First-principles data

r2SCAN + spin-orbit coupling run on AgAl5Se8 [P-42m, #111] finished: thermoelectric power of the undoped crystal at 900 K = -399 μV K⁻¹
DFT (r2SCAN) run on AuOF [R-3], at 600 K finished: lattice thermal conductivity along the a axis within a single 100 nm grain = 1.0 W/(m·K), grain-interior phonon thermal conductivity parallel to b at 100 nm grain size = 1.0 W/(m·K), κ_L along c in a single 100 nm grain = 0.89 W/(m·K)